DFT results

AM05 gives TiWMo2Si8 (I-4m2, tetragonal) a volume of 13.3 Å³ per atom. DFT-PBEsol gives Co2Ni2SbAs3 (Pmm2, orthorhombic) (at a pressure of 20 GPa) a cell parameter a of 3.519 angstrom, a unit-cell parameter b of 4.814 angstrom, a unit-cell parameter c of 6.122 angstrom, a density of 9.315 g cm⁻³, an avg. NN distance rNN of 2.321 angstrom and an average nearest-neighbor distance at the 6-coordinate Sb site of 2.428 angstrom. DFT-PBEsol gives MgCd5Se3Te3 (P3m1, trigonal) (uniaxially strained by +1% along [0001]) (remark: doubtful: the gap is so narrow that the bands may be inverted) a me* of 0.06 m0. rev-vdW-DF2 predicts that h-BN (P63/mmc) (+1% uniaxial strain along [11-20]) has a lowest ω_opt(Γ) (< 0 if imaginary) of 36.38 cm⁻¹. DFT-PBEsol predicts that CdZn5S6 (P3m1, trigonal) (at a pressure of 1.5 GPa) has a harmonic mean of the directional hole effective masses of 0.546 m0. DFT-PBE predicts that NaNbOH3 (P-1) has a first-shell Na bond distance (max.) of 2.441 angstrom. r2SCAN+rVV10 predicts that PtCo7Ge7Si (Cm) (-1% biaxial strain in the (010) plane) has a theoretical energy gap of 0.00 eV. DFT-r2SCAN predicts that TaNb3O8 (Cmmm) (+0.5% uniaxial strain along [001]) has an electronic density of states near the Fermi level (within about 0.4 eV) of 0.325 states/eV per atom, a strain energy per atom of 0.116 meV atom⁻¹ and a uniaxial normal stress (compression negative) of 0.893 GPa. DFT-PBEsol gives AgCuI2 (P3m1, trigonal) a cell parameter a of 4.321 angstrom, a unit-cell parameter c of 7.312 angstrom, a density of 5.973 g cm⁻³ and an avg. NN distance rNN of 2.629 angstrom. DFT (LDA) predicts that ordered Mg0.2Zn0.8S (I-4m2, tetragonal) has an elastic constant C13 of 66.73 GPa, an elastic constant C33 of 108.3 GPa, an elastic constant C44 of 42.94 GPa, a Poisson's ratio (Voigt–Reuss–Hill average) of 0.324, an isotropic aggregate VP of 5.678 km s⁻¹ and a vt (polycrystal) of 2.900 km s⁻¹. DFT-PBEsol gives In3Ga3N4Sb2 (Cm, monoclinic) (biaxially strained by +1.5% in the (100) plane) a cell parameter a of 12.63 angstrom, a unit-cell parameter b of 3.522 angstrom, a unit-cell parameter c of 10.40 angstrom, a density of 6.530 g cm⁻³, an avg. NN distance rNN of 2.136 angstrom and a shortest In–neighbor distance in the first coordination shell of 2.145 angstrom. DFT-PBE predicts that ordered Sn0.125Si0.375Ge0.5 (P-43m, cubic) (biaxially strained by -1% in the (001) plane) has a strain energy per atom of 1.894 meV atom⁻¹ and an average in-plane stress (tensile positive) of -1.285 GPa. DFT-PBE predicts that L10 PdHg (biaxially strained by +1.5% in the (001) plane) has a lowest ω_opt(Γ) (< 0 if imaginary) of 113.2 cm⁻¹. PET-MAD-S 1.6 (machine-learned potential) gives AgPS2 (R-3) a lowest ω_opt(Γ) (< 0 if imaginary) of 38.16 cm⁻¹. MACE-MPA-0+D3(BJ) (machine-learned potential) gives Cd3Te3O10 (P21) a lowest ω_opt(Γ) (< 0 if imaginary) of 43.07 cm⁻¹. PBE+U predicts that Rb2NaCrF6 (Fm-3m) has a total magnetic moment per atom of 0.30 Bohr magnetons per atom.